DFT results

B4 MgO; DFT (LDA) (remark: doubtful: it includes the strain energy of another functional's geometry); E − E_rocksalt: 138.6 meV per atom
GeTe (space group F-43m); PET-OMat-S (machine-learned potential) (remark: doubtful: it includes the strain energy of another functional's geometry); E − E_rocksalt: 233.6 meV per atom